Relaxed structures from a DFT study of N on O's site near the interface of SiO2 on the polar faces of GaN

They can include metastable forms and reference structures, such as a clean host or a free molecule. Learned potentials proposed many of the starting structures, and made any amorphous part.

A periodic cell (Ga79H6N76O72Si33, charge +3), relaxed in r2SCAN:
266
Lattice="11.4786 0 0 -0.4415 11.4701 0 0.483 -0.349 25.1699" pbc="T T T"
N 8.332 7.227 0.466
N 2.252 8.819 0.528
N 5.305 8.041 0.595
N 4.513 11.092 0.608
N 9.307 4.187 0.678
N 6.175 4.875 0.735
N 3.138 5.697 0.734
N 0.04 6.474 0.69
N 1.809 0.42 0.812
N 0.935 3.445 0.841
N 10.64 9.55 0.801
N 7.631 10.342 0.818
N 10.233 1.169 0.873
N 7.124 1.915 0.889
N 4.034 2.7 0.973
Ga 10.167 7.724 1.228
Ga 11.05 4.727 1.35
Ga 7.941 5.433 1.251
Ga 1.795 7.019 1.302
Ga 7.105 8.545 1.316
Ga 4 9.337 1.282
Ga 6.694 0.113 1.406
Ga 3.619 0.873 1.363
Ga 8.912 2.429 1.417
Ga 4.915 6.182 1.361
Ga 0.942 10.075 1.354
Ga 0.485 1.677 1.473
Ga 5.806 3.176 1.528
Ga 2.68 3.96 1.464
Ga 9.373 10.875 1.47
N 7.995 5.489 3.241
N 10.183 7.764 3.222
N 4.034 9.307 3.241
N 6.686 0.112 3.347
N 3.612 0.873 3.332
N 11.085 4.713 3.309
N 4.922 6.255 3.297
N 1.832 7.029 3.266
N 7.113 8.527 3.262
N 0.956 10.057 3.295
N 0.52 1.661 3.4
N 8.892 2.428 3.372
N 5.805 3.182 3.438
N 2.704 3.96 3.387
N 9.349 10.831 3.396
Ga 0.048 6.51 3.906
Ga 8.442 7.252 3.925
Ga 5.354 8.035 3.943
Ga 2.281 8.802 3.945
Ga 10.669 9.528 3.944
Ga 1.844 0.368 3.977
Ga 10.226 1.156 4.014
Ga 7.136 1.895 4.01
Ga 4.024 2.663 4.013
Ga 0.931 3.457 3.997
Ga 9.314 4.23 3.952
Ga 6.255 4.99 3.975
Ga 3.155 5.755 3.958
Ga 7.573 10.304 3.971
Ga 4.482 11.074 3.98
N 1.848 0.37 5.927
N 7.128 1.902 5.945
N 0.949 3.449 5.932
N 9.324 4.233 5.907
N 6.255 4.992 5.925
N 3.184 5.749 5.906
N 0.078 6.512 5.88
N 8.456 7.267 5.891
N 5.377 8.036 5.907
N 2.304 8.817 5.902
N 10.698 9.546 5.897
N 7.586 10.311 5.924
N 4.498 11.078 5.936
N 10.239 1.15 5.962
N 4.031 2.677 5.962
Ga 8.895 2.441 6.539
Ga 11.099 4.721 6.529
Ga 1.859 7.029 6.507
Ga 10.219 7.784 6.536
Ga 9.367 10.809 6.549
Ga 6.711 0.118 6.581
Ga 3.605 0.88 6.576
Ga 0.546 1.659 6.574
Ga 5.814 3.204 6.562
Ga 2.704 3.979 6.564
Ga 8.008 5.499 6.587
Ga 4.939 6.26 6.586
Ga 7.143 8.536 6.576
Ga 4.066 9.302 6.589
Ga 0.965 10.071 6.583
N 1.909 7.03 8.445
N 6.735 0.121 8.537
N 3.616 0.882 8.526
N 0.578 1.651 8.528
N 8.892 2.438 8.466
N 5.817 3.208 8.508
N 2.691 3.99 8.514
N 11.114 4.699 8.48
N 10.234 7.785 8.491
N 7.169 8.541 8.538
N 9.407 10.794 8.498
N 8.004 5.494 8.55
N 4.962 6.253 8.555
N 4.1 9.3 8.564
N 0.988 10.075 8.56
Ga 10.241 1.155 9.026
Ga 0.128 6.508 8.989
Ga 7.14 1.93 9.148
Ga 4.029 2.705 9.083
Ga 9.344 4.202 9.135
Ga 0.948 3.435 9.199
Ga 6.246 4.957 9.249
Ga 3.185 5.751 9.184
Ga 8.485 7.267 9.204
Ga 5.438 8.014 9.226
Ga 2.309 8.788 9.158
Ga 10.722 9.53 9.222
Ga 7.65 10.323 9.18
Ga 4.522 11.114 9.157
Ga 1.881 0.38 9.251
N 10.219 1.173 10.898
N 0.232 6.516 10.855
N 3.986 2.74 10.969
N 7.118 1.942 11.095
N 9.353 4.197 11.071
N 3.231 5.738 11.132
N 2.362 8.788 11.115
N 7.732 10.35 11.124
N 4.526 11.134 11.145
N 0.892 3.417 11.224
N 6.221 4.928 11.248
N 8.502 7.256 11.173
N 5.478 8.04 11.238
N 1.92 0.397 11.296
N 10.786 9.476 11.27
Ga 4.12 9.325 11.534
Ga 11.101 4.835 11.607
Ga 6.794 0.149 11.726
Ga 0.417 1.556 11.743
Ga 8.913 2.408 11.684
Ga 10.337 7.59 11.684
Ga 9.525 10.903 11.697
Ga 3.737 1.033 11.774
Ga 5.716 3.103 11.768
Ga 2.71 3.968 11.804
Ga 8.011 5.442 11.785
Ga 1.886 7 11.756
Ga 7.267 8.605 11.909
Ga 4.943 6.251 11.961
Ga 1.085 10.041 11.966
O 10.657 6.076 13.03
O 11.018 0.361 13.175
O 4.89 2.071 13.245
H 2.732 3.881 13.336
H 1.714 6.873 13.289
O 8.972 1.992 13.442
O 6.703 -0.167 13.467
O 8.22 5.32 13.565
O 7.447 8.932 13.692
O 1.518 9.809 13.706
O 4.958 6.32 13.775
Si 9.65 5.592 14.237
Si 9.882 0.948 14.264
Si 7.152 10.357 14.424
O 3.315 8.099 14.684
O 8.593 11.105 14.719
Si 5.019 2.467 14.854
O 6.136 3.665 14.864
O 10.222 4.246 14.883
Si 2.497 9.484 14.938
O 3.631 10.654 14.985
Si 4.038 6.688 15.053
O 2.873 5.537 15.183
O 9.714 6.835 15.264
O 3.603 2.995 15.431
O 10.643 1.702 15.469
O 1.061 3.517 15.616
O 6.205 10.268 15.744
O 5.497 1.225 15.758
Si 10.974 3.237 15.899
Si 2.533 4.118 15.904
O 7.44 5.913 16.022
Si 4.831 11.101 15.991
Si 6.854 4.375 16.142
Si 8.619 6.99 16.432
O 1.751 9.375 16.357
O 4.828 6.832 16.495
O 8.356 8.582 16.649
O 7.995 3.371 16.674
O 10.753 9.787 16.924
O 5.691 4.509 17.276
O 10.446 3.447 17.429
O 2.534 4.429 17.465
Si 9.242 9.649 17.509
O 4.354 10.802 17.505
Si 0.736 9.495 17.59
O 8.404 11.025 17.659
Si 5.359 6.007 17.825
O 9.217 6.512 17.857
Si 8.92 3.283 18.012
O 0.77 8.125 18.478
O 1.2 10.705 18.587
O 6.696 6.503 18.652
O 8.707 1.89 18.774
Si 8.255 0.362 18.948
Si 2.861 4.95 18.937
O 4.163 5.921 18.905
Si 5.123 -0.219 19.019
Si 8.223 6.022 19.043
O 9.535 9.194 19.048
O 6.668 0.204 19.098
O 8.432 4.415 19.074
O 4.235 1.087 19.373
O 1.635 5.813 19.54
O 3.154 3.611 19.761
Si 1.154 7.324 19.834
O 4.356 9.952 19.994
Si 1.463 -0.183 20.095
O 1.799 1.397 20.194
Si 3.278 2.087 20.218
O 8.892 -0.254 20.317
Si 9.626 10.12 20.383
O 8.69 6.656 20.451
O 2.413 8.101 20.546
O 11.01 10.931 20.584
O 11.326 7.209 20.819
Si 3.206 9.439 20.998
O 2.088 10.596 21.129
Si 9.806 7.417 21.335
O 9.481 8.993 21.524
O 3.961 2.268 21.675
O 5.257 0.025 22.331
N 3.698 8.991 22.724
Si 4.755 1.49 22.801
O 9.59 6.847 22.877
O 5.091 8.917 23.185
O 4.849 4.387 23.541
O 10.963 4.613 23.49
O 6.81 6.543 23.543
O 1.295 7.558 23.465
O 6 2.168 23.603
O 9.703 2.216 23.613
O 8.286 4.431 23.62
O 2.229 4.864 23.604
O 7.635 -0.316 23.747
O 1.026 1.049 23.665
O 4.125 6.795 23.787
O 7.913 8.627 23.771
O 1.697 10.105 23.813
O 9.772 10.592 23.806
O 3.617 1.018 23.927
Ga 0.722 5.853 23.901
Si 8.372 7.055 23.902
Si 2.377 8.622 23.928
Ga 5.448 10.791 23.857
Si 9.72 3.766 24.018
Ga 6.55 3.951 23.966
Si 5.563 7.468 24.037
Ga 10.757 0.844 24.066
Si 3.667 5.248 24.118
Si 2.249 0.205 24.215
Si 8.306 10.13 24.218
H 7.571 1.543 25.034
H 1.454 3.073 24.986
H 11.082 9.33 24.954
H 4.582 2.382 25.128

A periodic cell (Ga79H6N76O72Si33, charge +2, net moment 1 μB), relaxed in r2SCAN:
266
Lattice="11.4786 0 0 -0.4415 11.4701 0 0.483 -0.349 25.1699" pbc="T T T"
N 8.365 7.238 0.479
N 5.245 7.958 0.491
N 4.465 11.024 0.588
N 9.275 4.142 0.653
N 6.142 4.908 0.713
N 1.808 0.323 0.788
N 0.917 3.406 0.813
N 3.063 5.731 0.757
N -0.015 6.423 0.753
N 2.104 8.762 0.827
N 10.604 9.536 0.85
N 7.587 10.328 0.824
N 10.245 1.13 0.853
N 7.094 1.897 0.853
N 4.018 2.679 0.986
Ga 7.939 5.424 1.251
Ga 10.146 7.713 1.311
Ga 7.057 8.52 1.295
Ga 3.965 9.279 1.301
Ga 6.634 0.091 1.385
Ga 3.611 0.83 1.381
Ga 8.897 2.381 1.401
Ga 11.008 4.665 1.377
Ga 4.877 6.19 1.393
Ga 0.499 1.622 1.46
Ga 5.798 3.178 1.498
Ga 2.656 3.934 1.459
Ga 1.684 6.965 1.499
Ga 0.864 10.071 1.515
Ga 9.329 10.853 1.49
N 7.976 5.471 3.224
N 7.076 8.502 3.241
N 6.65 0.096 3.327
N 3.587 0.848 3.335
N 8.871 2.397 3.347
N 11.058 4.68 3.319
N 4.888 6.234 3.306
N 10.161 7.747 3.273
N 4.01 9.272 3.255
N 0.51 1.635 3.38
N 5.792 3.172 3.406
N 2.681 3.943 3.371
N 1.786 6.986 3.391
N 0.911 10.052 3.403
N 9.316 10.812 3.405
Ga 8.405 7.234 3.945
Ga 1.826 0.365 4.032
Ga 10.208 1.137 4.022
Ga 7.111 1.876 4.004
Ga 4.013 2.647 4.011
Ga 0.912 3.429 4.01
Ga 9.284 4.197 3.963
Ga 6.237 4.97 3.984
Ga 3.137 5.716 4.013
Ga -0.006 6.468 3.99
Ga 5.33 8.014 3.973
Ga 2.259 8.784 4.004
Ga 10.622 9.513 4.016
Ga 7.534 10.288 3.974
Ga 4.46 11.049 3.994
N 7.108 1.887 5.931
N 4.014 2.662 5.949
N 0.93 3.43 5.93
N 9.299 4.214 5.901
N 6.237 4.977 5.918
N 3.17 5.725 5.929
N 0.045 6.488 5.926
N 8.429 7.252 5.895
N 5.356 8.018 5.917
N 2.284 8.802 5.936
N 10.667 9.529 5.939
N 7.56 10.295 5.919
N 4.476 11.061 5.937
N 1.829 0.361 5.957
N 10.221 1.136 5.958
Ga 8.873 2.424 6.548
Ga 1.843 7.005 6.542
Ga 6.689 0.105 6.587
Ga 3.592 0.868 6.593
Ga 0.523 1.648 6.599
Ga 5.797 3.189 6.568
Ga 2.685 3.955 6.587
Ga 11.075 4.689 6.561
Ga 7.989 5.481 6.602
Ga 4.925 6.239 6.612
Ga 10.189 7.764 6.579
Ga 7.121 8.522 6.595
Ga 4.049 9.286 6.616
Ga 0.944 10.055 6.617
Ga 9.338 10.799 6.572
N 6.717 0.116 8.534
N 3.602 0.876 8.531
N 0.557 1.645 8.539
N 8.876 2.433 8.466
N 5.8 3.205 8.505
N 2.672 3.983 8.517
N 11.094 4.685 8.489
N 1.893 7.021 8.454
N 10.213 7.777 8.514
N 7.152 8.535 8.545
N 9.385 10.791 8.508
N 7.991 5.487 8.553
N 4.947 6.249 8.56
N 4.083 9.294 8.572
N 0.968 10.067 8.577
Ga 10.219 1.153 9.04
Ga 0.118 6.496 9.01
Ga 7.124 1.927 9.149
Ga 4.01 2.706 9.088
Ga 0.931 3.433 9.218
Ga 9.326 4.199 9.152
Ga 3.172 5.746 9.212
Ga 8.464 7.26 9.222
Ga 5.419 8.008 9.237
Ga 2.291 8.773 9.178
Ga 10.701 9.524 9.239
Ga 7.629 10.319 9.189
Ga 4.506 11.107 9.163
Ga 1.86 0.375 9.255
Ga 6.232 4.959 9.255
N 10.203 1.172 10.908
N 0.213 6.513 10.862
N 3.966 2.745 10.967
N 7.108 1.946 11.089
N 9.331 4.2 11.086
N 3.207 5.748 11.137
N 2.346 8.788 11.119
N 7.716 10.353 11.125
N 0.875 3.417 11.228
N 6.211 4.939 11.249
N 8.485 7.258 11.183
N 5.466 8.045 11.244
N 4.515 11.133 11.152
N 1.903 0.395 11.287
N 10.77 9.48 11.282
Ga 4.1 9.319 11.532
Ga 11.086 4.837 11.606
Ga 6.786 0.153 11.719
Ga 3.715 1.033 11.735
Ga 0.407 1.562 11.741
Ga 8.901 2.409 11.686
Ga 5.707 3.116 11.743
Ga 10.331 7.583 11.68
Ga 9.516 10.901 11.694
Ga 2.694 3.979 11.823
Ga 7.998 5.445 11.801
Ga 1.868 6.987 11.812
Ga 7.259 8.606 11.908
Ga 4.919 6.25 11.955
Ga 1.081 10.033 11.956
O 10.63 6.086 13.027
O 11.035 0.383 13.18
O 4.926 2.142 13.235
H 2.697 3.88 13.346
H 1.646 6.955 13.32
O 6.733 -0.124 13.471
O 8.983 2.017 13.453
O 8.195 5.374 13.596
O 7.474 8.955 13.691
O 1.542 9.839 13.699
O 4.976 6.339 13.775
Si 9.642 5.614 14.235
Si 9.903 0.974 14.26
Si 7.181 10.385 14.406
O 3.414 8.178 14.706
O 8.623 11.127 14.727
Si 5.06 2.553 14.82
O 6.169 3.754 14.867
O 10.214 4.257 14.864
Si 2.556 9.542 14.9
O 3.662 10.746 14.904
Si 4.082 6.739 15.058
O 2.902 5.616 15.229
O 9.755 6.837 15.292
O 3.645 3.056 15.424
O 10.671 1.73 15.468
O 1.086 3.573 15.566
O 5.578 1.31 15.7
O 6.229 10.311 15.731
Si 11.006 3.274 15.864
Si 2.56 4.171 15.872
Si 4.875 11.194 15.891
O 7.473 5.96 16.074
Si 6.89 4.419 16.154
O 1.827 9.448 16.337
Si 8.662 7.03 16.448
O 4.885 6.867 16.508
O 8.407 8.627 16.636
O 8.032 3.408 16.678
O 10.807 9.849 16.885
O 5.74 4.534 17.306
O 10.502 3.511 17.404
O 4.353 10.975 17.404
O 2.54 4.407 17.451
Si 0.784 9.515 17.538
Si 9.3 9.701 17.472
O 8.468 11.078 17.628
Si 5.393 6.034 17.833
O 9.242 6.585 17.895
Si 8.985 3.335 17.994
O 0.768 8.11 18.375
O 1.265 10.656 18.609
O 6.715 6.521 18.709
O 8.816 1.941 18.768
Si 5.177 -0.064 18.894
Si 8.327 0.424 18.909
Si 2.863 4.971 18.898
O 4.172 5.935 18.892
O 6.729 0.321 19.017
O 9.598 9.242 19.013
O 8.487 4.452 19.07
Si 8.255 6.055 19.065
O 4.298 1.214 19.351
O 1.63 5.835 19.492
Si 1.173 7.354 19.743
O 3.112 3.657 19.773
O 4.418 10.06 19.787
Si 1.532 -0.222 20.108
O 1.815 1.366 20.144
Si 3.254 2.127 20.185
O 8.951 -0.214 20.28
O 2.468 8.137 20.391
Si 9.671 10.143 20.36
O 8.75 6.65 20.49
O 11.087 10.886 20.616
O 11.388 7.287 20.79
Si 3.328 9.442 20.769
O 2.229 10.581 21.112
Si 9.87 7.454 21.33
O 9.48 9.013 21.493
O 3.811 2.297 21.686
O 4.348 8.613 21.957
O 5.311 0.212 22.401
Si 4.662 1.616 22.83
O 9.736 6.909 22.905
N 5.213 8.782 22.955
O 1.082 0.465 23.506
O 8.307 4.242 23.525
O 10.962 4.578 23.487
O 2.179 5.02 23.54
O 7.048 6.495 23.529
O 9.897 2.149 23.568
O 5.619 2.711 23.563
O 4.994 5.548 23.621
O 1.012 7.708 23.692
O 7.548 -0.31 23.793
O 7.947 8.656 23.75
O 2.53 9.935 23.795
Ga 5.37 10.635 23.778
O 9.717 10.558 23.804
Ga 6.555 4.252 23.95
Si 8.508 7.15 23.921
Si 5.579 7.205 23.916
O 3.574 1.095 23.971
Si 9.741 3.68 23.997
Ga 0.566 5.911 23.954
O 3.566 7.296 23.95
Ga 10.86 0.732 24.058
Si 2.416 -0.007 24.198
Si 3.451 5.626 24.21
Si 8.251 10.158 24.235
Si 2.324 8.392 24.274
H 7.563 1.519 24.999
H 1.434 3.066 24.96
H 11.061 9.282 25
H 4.572 2.372 25.142

A periodic cell (Ga79H6N76O72Si33, charge +3), relaxed in r2SCAN:
266
Lattice="11.4786 0 0 -0.4415 11.4701 0 0.483 -0.349 25.1699" pbc="T T T"
N 8.363 7.241 0.484
N 5.243 7.961 0.494
N 4.46 11.028 0.596
N 9.272 4.144 0.659
N 6.138 4.911 0.715
N 1.805 0.326 0.788
N 0.914 3.409 0.817
N 3.06 5.739 0.756
N -0.018 6.425 0.758
N 2.101 8.766 0.83
N 7.582 10.33 0.828
N 10.243 1.132 0.856
N 7.091 1.899 0.857
N 10.601 9.539 0.856
N 4.015 2.683 0.988
Ga 7.937 5.426 1.25
Ga 10.144 7.715 1.313
Ga 7.056 8.522 1.298
Ga 3.96 9.281 1.302
Ga 6.632 0.094 1.387
Ga 3.606 0.836 1.382
Ga 8.895 2.383 1.402
Ga 11.005 4.668 1.379
Ga 4.873 6.191 1.394
Ga 0.496 1.625 1.459
Ga 5.795 3.18 1.499
Ga 2.653 3.94 1.457
Ga 1.68 6.968 1.5
Ga 0.86 10.075 1.518
Ga 9.325 10.855 1.49
N 7.973 5.474 3.228
N 7.073 8.505 3.246
N 6.647 0.099 3.331
N 3.584 0.852 3.339
N 11.056 4.683 3.325
N 4.885 6.238 3.31
N 10.159 7.75 3.279
N 4.008 9.275 3.259
N 0.508 1.639 3.384
N 8.869 2.4 3.351
N 5.789 3.176 3.41
N 2.679 3.948 3.375
N 1.784 6.99 3.396
N 0.91 10.056 3.409
N 9.314 10.815 3.408
Ga 8.403 7.237 3.944
Ga 1.824 0.37 4.032
Ga 10.206 1.14 4.02
Ga 7.11 1.879 4.003
Ga 4.011 2.651 4.009
Ga 0.91 3.433 4.009
Ga 9.281 4.2 3.961
Ga 6.235 4.973 3.983
Ga 3.134 5.72 4.013
Ga -0.008 6.472 3.989
Ga 5.328 8.018 3.972
Ga 2.257 8.788 4.004
Ga 10.619 9.517 4.016
Ga 7.532 10.292 3.973
Ga 4.457 11.052 3.993
N 7.107 1.89 5.935
N 0.93 3.434 5.936
N 9.299 4.218 5.906
N 6.236 4.981 5.923
N 3.168 5.729 5.937
N 0.044 6.492 5.933
N 8.428 7.255 5.899
N 5.354 8.021 5.922
N 2.283 8.805 5.943
N 10.666 9.533 5.944
N 7.559 10.298 5.922
N 4.475 11.064 5.941
N 1.829 0.365 5.961
N 10.22 1.14 5.962
N 4.013 2.666 5.954
Ga 8.872 2.426 6.546
Ga 1.841 7.01 6.539
Ga 6.689 0.108 6.586
Ga 3.591 0.871 6.591
Ga 0.522 1.651 6.598
Ga 5.797 3.192 6.565
Ga 2.685 3.957 6.585
Ga 11.074 4.693 6.558
Ga 7.988 5.484 6.6
Ga 4.925 6.243 6.61
Ga 10.187 7.769 6.575
Ga 7.121 8.526 6.593
Ga 4.049 9.29 6.615
Ga 0.942 10.061 6.615
Ga 9.336 10.804 6.569
N 6.718 0.118 8.538
N 3.602 0.878 8.535
N 0.558 1.648 8.543
N 8.876 2.436 8.469
N 5.802 3.205 8.507
N 2.672 3.984 8.524
N 11.095 4.689 8.496
N 1.893 7.024 8.464
N 10.213 7.78 8.518
N 7.152 8.537 8.548
N 9.386 10.794 8.51
N 7.991 5.489 8.556
N 4.948 6.249 8.568
N 4.085 9.296 8.579
N 0.97 10.071 8.582
Ga 10.219 1.154 9.04
Ga 0.112 6.5 9.003
Ga 7.125 1.927 9.149
Ga 4.014 2.703 9.085
Ga 0.931 3.431 9.217
Ga 9.325 4.198 9.151
Ga 3.172 5.746 9.202
Ga 8.464 7.261 9.221
Ga 5.421 8.011 9.239
Ga 2.293 8.781 9.175
Ga 10.701 9.529 9.238
Ga 7.63 10.321 9.189
Ga 4.507 11.111 9.166
Ga 1.863 0.378 9.258
Ga 6.234 4.956 9.255
N 10.205 1.176 10.91
N 0.22 6.519 10.864
N 3.971 2.746 10.967
N 7.111 1.946 11.092
N 9.338 4.202 11.088
N 3.218 5.745 11.147
N 2.351 8.793 11.125
N 7.719 10.352 11.127
N 0.878 3.42 11.236
N 8.489 7.258 11.184
N 5.469 8.046 11.247
N 4.517 11.137 11.156
N 1.907 0.401 11.295
N 6.216 4.937 11.251
N 10.772 9.483 11.283
Ga 4.109 9.326 11.544
Ga 11.089 4.841 11.613
Ga 6.788 0.155 11.724
Ga 8.902 2.41 11.693
Ga 10.329 7.595 11.685
Ga 9.514 10.906 11.7
Ga 3.721 1.036 11.752
Ga 0.406 1.561 11.751
Ga 5.711 3.115 11.75
Ga 2.7 3.972 11.812
Ga 8.002 5.448 11.804
Ga 1.874 7.001 11.776
Ga 7.261 8.608 11.913
Ga 4.936 6.255 11.962
Ga 1.076 10.045 11.964
O 10.652 6.099 13.031
O 11.035 0.382 13.181
O 4.918 2.133 13.234
H 2.709 3.873 13.342
H 1.68 6.915 13.306
O 6.73 -0.144 13.47
O 8.978 2.008 13.455
O 8.218 5.363 13.591
O 7.476 8.943 13.693
O 1.523 9.819 13.704
O 4.998 6.337 13.777
Si 9.661 5.611 14.239
Si 9.9 0.968 14.266
Si 7.183 10.372 14.413
O 3.391 8.153 14.669
O 8.623 11.117 14.721
Si 5.061 2.544 14.824
O 10.246 4.25 14.844
O 6.17 3.744 14.86
Si 2.548 9.525 14.899
O 3.663 10.72 14.893
Si 4.079 6.726 15.045
O 2.895 5.595 15.164
O 9.762 6.829 15.295
O 3.649 3.051 15.431
O 10.666 1.723 15.473
O 1.096 3.544 15.575
O 5.573 1.292 15.692
O 6.226 10.297 15.732
Si 11.011 3.265 15.868
Si 2.559 4.168 15.865
Si 4.869 11.176 15.888
Si 6.89 4.422 16.146
O 7.465 5.966 16.056
O 1.836 9.42 16.34
Si 8.66 7.027 16.445
O 4.856 6.853 16.503
O 8.41 8.625 16.627
O 8.039 3.418 16.665
O 10.817 9.825 16.883
O 5.737 4.535 17.294
O 10.5 3.514 17.4
O 2.541 4.482 17.427
O 4.341 10.96 17.398
Si 0.791 9.5 17.544
Si 9.307 9.692 17.47
O 8.483 11.074 17.617
Si 5.392 6.032 17.832
O 9.24 6.578 17.888
Si 8.981 3.336 17.989
O 0.789 8.103 18.394
O 1.27 10.652 18.602
O 6.717 6.525 18.696
O 8.806 1.938 18.752
Si 5.18 -0.077 18.884
Si 8.33 0.417 18.896
Si 2.871 4.98 18.898
O 4.183 5.939 18.905
O 6.733 0.299 18.995
O 9.598 9.233 19.01
O 8.48 4.449 19.067
Si 8.254 6.053 19.062
O 4.301 1.194 19.351
O 1.642 5.828 19.522
O 3.124 3.637 19.723
Si 1.176 7.345 19.765
O 4.418 10.041 19.777
Si 1.524 -0.218 20.096
O 1.812 1.368 20.129
Si 3.256 2.118 20.171
O 8.949 -0.217 20.269
O 2.473 8.127 20.429
Si 9.667 10.139 20.356
O 8.749 6.649 20.487
O 11.084 10.883 20.607
O 11.387 7.283 20.801
Si 3.315 9.452 20.757
O 2.226 10.59 21.104
Si 9.865 7.453 21.332
O 9.475 9.012 21.492
O 3.806 2.3 21.674
O 4.406 8.62 21.942
O 5.297 0.209 22.402
Si 4.652 1.62 22.824
O 9.734 6.909 22.908
N 5.209 8.781 22.963
O 1.075 0.462 23.505
O 8.304 4.242 23.531
O 10.96 4.577 23.493
O 2.174 5.026 23.541
O 7.054 6.49 23.531
O 9.89 2.148 23.576
O 5.609 2.714 23.558
O 4.991 5.559 23.625
O 0.995 7.717 23.704
O 7.537 -0.311 23.797
O 7.938 8.655 23.754
O 2.529 9.937 23.791
Ga 5.357 10.647 23.79
O 9.71 10.558 23.808
Ga 6.552 4.247 23.949
Si 5.593 7.2 23.922
Si 8.51 7.151 23.925
O 3.549 7.308 23.934
O 3.565 1.102 23.968
Si 9.738 3.68 24
Ga 0.56 5.915 23.956
Ga 10.855 0.732 24.059
Si 2.411 -0.004 24.197
Si 3.445 5.638 24.207
Si 8.243 10.159 24.237
Si 2.311 8.398 24.278
H 7.562 1.522 25.003
H 1.43 3.071 24.963
H 11.06 9.284 25.006
H 4.568 2.375 25.143
